First-principles data

When Sr₄PBr₅ (space group C2/m, monoclinic) is calculated with PBEsol, the formation energy is -2.04 eV/atom. When intermetallic NiAgCu₄ (space group P3̄m1, trigonal) is calculated with r2SCAN, the formation energy is 0.11 eV/atom. When Fr₂MgSeS (space group Ima2, orthorhombic) is calculated with SCAN (remark: doubtful: it includes the strain energy of another functional's geometry), the formation energy is -1.44 eV/atom. We ran r2SCAN+rVV10 on RuPdZnGa (space group F-43m) and found that its formation energy is -0.43 eV/atom.